1. ordered Mg0.75Zn0.25O (Cm), (010) slab, thickness t = 6.6 Å: HSE06 hybrid DFT average distance from each atom to its closest neighbor 1.907 angstrom, geometric slab thickness excluding atomic radii 4.941 angstrom, separation of the closest pair of atoms 1.875 angstrom